- AlAgCu2 (P4mm): vdW-DF2 volume 15.2 Å³/atom